Computed values

r2SCAN meta-GGA run on hexagonal HfBe₇ (P-6m2, hexagonal) (remark: doubtful: it includes the strain energy of another functional's geometry) finished: energy of mixing from Be and Hf in the P63/mmc structure = 288.5 meV/atom